wurtzite ZnO in P63mc, Li on Zn's site next to a vacancy of O, charge 0, spin 1/2, about Cs symmetry | HSE06 hybrid DFT (remark: this charge is never the stable one) | combined contribution of all lithium atoms to the net spin magnetisation 0.05 electrons | combined contribution of all oxygen atoms to the net spin magnetisation 0.32 electrons | combined contribution of all zinc atoms to the net spin magnetisation 0.63 electrons